Calculated properties

the aqueous conversion of [Cd(C3H4N2)(H2O)5]²⁺ (octahedral, singlet, ligand bound by 1 ring N, protonated at ring N) to [Cd(C3H4N2)(H2O)6]²⁺ (pentagonal bipyramidal, singlet, ligand bound by 1 ring N, protonated at ring N) (balanced by liquid water; ligand, in any protonation state: imidazole) was studied in ωB97M-V/SMD//B3LYP-D4 with 12 explicit outer waters and a learned potential's vibrations (remark: not checked against measurements; unsure by about 10 kJ/mol), where its standard Gibbs free energy change at 25 °C equals 14.0 kJ/mol. Within LC-ωPBE-D3(BJ)/SMD//B3LYP-D4 with no outer waters, the aqueous conversion of [WO2F2(OH)2]²⁻ (distorted octahedral, singlet) to [WO3F2]²⁻ (trigonal bipyramidal, singlet) (balanced with H2O(l)) (remark: not checked against measurements) is found to have a standard Gibbs free energy change at 25 °C of 9.1 kJ/mol.